{"formula": "the gas-phase dissociative ionization e⁻ + MoHF5 → MoF5⁺ + H + 2 e⁻", "xc": "CCSD(T)//ωB97X-D3(BJ)", "remark": "not checked against measurements; some of this molecule's thresholds have a large triples correction", "0 K thermochemical limit for the reaction [eV]": 11.27}
{"formula": "gas-phase dissociative electron attachment e⁻ + InH3(NCMe) → InH2(NCMe)⁻ (as loosely held pieces) + H", "case": "NCMe: acetonitrile", "xc": "r2SCAN-D4//ωB97X-D3(BJ)", "remark": "not checked against measurements", "0 K thermochemical limit for the reaction [eV]": 1.68}
{"formula": "gas-phase reaction e + Cr(PF3) → Cr⁺ + PF3 + 2e", "xc": "ωB97M-V//ωB97X-D3(BJ)", "remark": "not checked against measurements", "0 K thermochemical limit for the reaction [eV]": 6.75}
{"formula": "the gas-phase ion-pair formation e⁻ + P(NH2)3 → P(NH2)2⁺ + NH2⁻ + e⁻", "xc": "ωB97M-V//ωB97X-D3(BJ)", "remark": "not checked against measurements", "0 K thermochemical limit for the reaction [eV]": 8.79}
{"formula": "the gas-phase dissociative electron attachment e⁻ + InHMe2 → InMe2⁻ + H", "xc": "CCSD(T)//ωB97X-D3(BJ)", "remark": "not checked against measurements", "0 K thermochemical limit for the reaction [eV]": 1.70}
{"formula": "gas-phase dissociative ionization e⁻ + CH3C≡CH → CH2C≡CH⁺ + H + 2 e⁻", "case": "parent molecule: propyne", "xc": "B2GP-PLYP-D3(BJ)//ωB97X-D3(BJ)", "remark": "this method's mean absolute error is over its lab check's limit", "0 K thermochemical limit for the reaction [eV]": 12.41}
{"formula": "dissociative ionization of gaseous MoBr5 into MoBr4 + Br⁺ + 2 e⁻ by electron impact", "xc": "ωB97M-V//ωB97X-D3(BJ)", "remark": "not checked against measurements", "0 K thermochemical limit for the reaction [eV]": 12.67}
{"formula": "the gas-phase ion-pair formation e⁻ + Co(EtCp)2 → Co(EtCp)⁺ + EtCp⁻ + e⁻", "xc": "ωB97M-V//ωB97X-D3(BJ)", "remark": "not checked against measurements", "0 K thermochemical limit for the reaction [eV]": 8.48}
{"formula": "C2H5⁺ + Cl + 2e⁻ channel in electron ionization of gaseous C2H5Cl", "case": "parent molecule: chloroethane", "xc": "B2GP-PLYP-D3(BJ)//ωB97X-D3(BJ)", "remark": "this method's mean absolute error is over its lab check's limit", "0 K thermochemical limit for the reaction [eV]": 11.57}
{"formula": "gas-phase dissociative ionization e⁻ + YCl2(OMe) → YCl2⁺ + OCH3 + 2 e⁻", "xc": "B2GP-PLYP-D3(BJ)//ωB97X-D3(BJ)", "remark": "not checked against measurements", "0 K thermochemical limit for the reaction [eV]": 11.67}
{"formula": "gas-phase dissociative electron attachment e⁻ + Mg(NEtMe)(OH) → Mg(OH)⁻ + NEtMe", "xc": "B2GP-PLYP-D3(BJ)//ωB97X-D3(BJ)", "remark": "not checked against measurements", "0 K thermochemical limit for the reaction [eV]": 1.85}
{"formula": "the gas-phase dissociative ionization e⁻ + GeH2(OH)2 → GeH2(OH)⁺ + OH + 2 e⁻", "xc": "CCSD(T)//ωB97X-D3(BJ)", "remark": "not checked against measurements", "0 K thermochemical limit for the reaction [eV]": 12.02}